Task: estimate the r2SCAN result for AcAlO₃ (space group Pm3̄m, No. 221).
Answer: bulk modulus B0 203 GPa

Q: What does the bands' velocities (r2SCAN, with PBEsol's spin-orbit correction) give for OsIr₇Al₈ (space group Pm3̄m, No. 221) (spin-orbit: if heavy)?
A: The ħω_p (r²SCAN) is 4.33 eV.

Task: estimate the r2SCAN+rVV10 result for InSnI₃ (space group Pnma, No. 62).
Answer: density 5.19 g cm⁻³, formation energy ΔEcp relative to the most competing phases 20 meV atom⁻¹ and cohesive energy Ec 2.60 eV/atom

Q: What does r2SCAN give for Li₃UN₃ (space group Pm3̄m, No. 221)?
A: The highest Γ-point phonon frequency without LO–TO splitting is 542 cm-1, the relative contribution of the strongest band to the total infrared intensity is 58 %, the IR intensity of the strongest mode is 8897 km/mol per formula unit, the total integrated infrared absorption intensity per unit volume is 184.82 km/mol per Å³ and the position of the strongest IR band is 542 cm-1.